Computed values

Calculations on the reaction [VOCl(H2O)4]⁺ + Cl⁻ ⇌ [VOCl2(H2O)3] + H2O in aqueous solution with r2SCAN-D4/SMD//B3LYP-D4 with no outer waters (remark: the same calculation in ωB97M-V/SMD missed its lab check; the method's mean absolute error on like measurements is 8.8 log units) yield a log10 of the complex formation constant at 25 °C of 8.6. With r2SCAN-D4/SMD//B3LYP-D4 with no outer waters, we obtain for the replacement of H2O in [VF5(H2O)] by F⁻ to form [VF6]⁻ in aqueous solution (remark: the same calculation in ωB97M-V/SMD missed its lab check; the method's mean absolute error on like measurements is 8.8 log units) a log10 of the complex formation constant at 25 °C of 25.4. Calculations on the solution-phase equilibrium C3H3N2⁻ + [Ni(H2O)6]²⁺ ⇌ [Ni(C3H4N2)(OH)(H2O)4]⁺ + H2O (solvent: water) (ligand, in any protonation state: imidazole) with r2SCAN-D4/SMD//B3LYP-D4 with no outer waters (remark: the same calculation in ωB97M-V/SMD missed its lab check; the method's mean absolute error on like measurements is 8.8 log units) yield a log10 of the complex formation constant at 25 °C of 11.6. With r2SCAN-D4/SMD//B3LYP-D4 with 12 explicit outer waters, we obtain for Cl⁻ coordination to aqueous [ZrCl5(H2O)]⁻ that releases H2O and forms [ZrCl6]²⁻ (remark: the same calculation in ωB97M-V/SMD missed its lab check; the method's mean absolute error on like measurements is 1.9 log units) a log10 of the complex formation constant at 25 °C of -6.5. Calculations on the aqueous equilibrium [Ag(CN)(H2O)2] + CN⁻ ⇌ [Ag(CN)2]⁻ + 2 H2O (ligand, in any protonation state: cyanide) with r2SCAN-D4/SMD//B3LYP-D4 with no outer waters (remark: the same calculation in ωB97M-V/SMD missed its lab check; the method's mean absolute error on like measurements is 8.8 log units) yield a log10 of the complex formation constant at 25 °C of 17.7. Calculations on the aqueous equilibrium [Fe(H2O)6]³⁺ + C3H6NO2⁻ ⇌ [Fe(C3H7NO2)(OH)(H2O)4]²⁺ + H2O (ligand, in any protonation state: β-alaninate) with ωB97M-V/SMD//B3LYP-D4 with 12 explicit outer waters (remark: this method missed its lab check; the method's mean absolute error on like measurements is 1.8 log units) yield a log10 of the complex formation constant at 25 °C of 11.0 and a standard reaction Gibbs energy at 25 °C of -62.7 kJ/mol. Calculations on the aqueous equilibrium [Co(C6H4O2)(H2O)4] + C6H4O2²⁻ ⇌ [Co(C6H4O2)2]²⁻ + 4 H2O (ligand, in any protonation state: catecholate) with ωB97M-V/C-PCM//B3LYP-D4 with no outer waters (remark: the same calculation in ωB97M-V/SMD missed its lab check) yield a log10 of the complex formation constant at 25 °C of 28.6. Calculations on the substitution of H2O in [Cu(H2O)6]²⁺ by F⁻ to give [CuF(H2O)5]⁺ in water with PBE0-D3(BJ)/SMD//B3LYP-D4 with no outer waters (remark: the same calculation in ωB97M-V/SMD missed its lab check; the method's mean absolute error on like measurements is 8.8 log units) yield a log10 of the complex formation constant at 25 °C of 16.0.